First-principles data

ordered GaSe0.125S0.875 in Cm, monoclinic; rev-vdW-DF2; heat of formation: -0.72 eV atom⁻¹
MgPbAsO4F in C2/c, monoclinic; GGA-PBEsol; heat of formation: -1.94 eV atom⁻¹
Pt4ZnAl3 in I4/mmm; HSE (remark: doubtful: it includes the strain energy of another functional's geometry); heat of formation: -1.03 eV atom⁻¹
AgPd4Sn in R3; GGA-PBEsol; heat of formation: -0.30 eV atom⁻¹
CsAsH2 in Cm, monoclinic; WC (remark: doubtful: it includes the strain energy of another functional's geometry); heat of formation: -0.32 eV atom⁻¹
NbTa2SbO10 in Pm, monoclinic; LAK (remark: doubtful: it includes the strain energy of another functional's geometry); heat of formation: -2.58 eV atom⁻¹
Mg8Pt2Ni in C2/m; MACE-MPA-0 (machine-learned potential); heat of formation: -0.43 eV atom⁻¹
ordered Hf2.5Zr1.5InBi in Imm2, orthorhombic; SevenNet-0 (machine-learned potential) (remark: doubtful: it relaxed to a cell whose proportions differ from the given one's by over 8%); heat of formation: -0.16 eV atom⁻¹
Al8Ga2V in P-1, triclinic; PET-OMAD-S (machine-learned potential); heat of formation: -0.06 eV atom⁻¹
Mg2Zn3Al2 in C2/m; r²SCAN; heat of formation: 0.01 eV atom⁻¹
Pd3Ni5B4 in Cm, monoclinic; GGA-PBEsol; heat of formation: -0.21 eV atom⁻¹
Cu2SrO2 in I41/amd, tetragonal; AM05 (remark: doubtful: it includes the strain energy of another functional's geometry); heat of formation: -1.37 eV atom⁻¹
Ga2In3MgO8 in Imm2, orthorhombic; r²SCAN; heat of formation: -1.98 eV atom⁻¹
NbHfN2 in Pbcm, orthorhombic; GGA-PBEsol; heat of formation: -1.57 eV atom⁻¹
MoCrY2CSi2 in Cm, monoclinic; HSE (remark: doubtful: it includes the strain energy of another functional's geometry); heat of formation: -0.50 eV atom⁻¹
BiPTe3 in C2/m, monoclinic; PET-OMat-S (machine-learned potential) (remark: doubtful: it includes the strain energy of another functional's geometry); heat of formation: 0.00 eV atom⁻¹
Al6Cu2Ir5Co in Pm, monoclinic; HSE (remark: doubtful: it includes the strain energy of another functional's geometry); heat of formation: -0.29 eV atom⁻¹
Al6CuLa2Si4 in R-3m, rhombohedral; HSE (remark: doubtful: it includes the strain energy of another functional's geometry); heat of formation: -0.40 eV atom⁻¹
InGeTe3 in R-3, sheet, 1 layer; TM (remark: doubtful: it includes the strain energy of another functional's geometry); heat of formation: -0.17 eV atom⁻¹
In3AgSb2Te2 in P-4m2, tetragonal; DFT-LDA; heat of formation: -0.16 eV atom⁻¹
SnHf2S6 in P-31m, trigonal, atomically thin sheet, 1 layer; DFT-LDA (remark: doubtful: it includes the strain energy of another functional's geometry); heat of formation: -1.20 eV atom⁻¹
AgAu3Sn4Sb4 in P-43m; optB88-vdW; heat of formation: 0.07 eV atom⁻¹
GaNiPdTi in F-43m, cubic; vdW-DF-cx (remark: doubtful: it includes the strain energy of another functional's geometry); heat of formation: -0.59 eV atom⁻¹
L12 Ru3Nb; DFT-LDA (remark: doubtful: it includes the strain energy of another functional's geometry); heat of formation: -0.11 eV atom⁻¹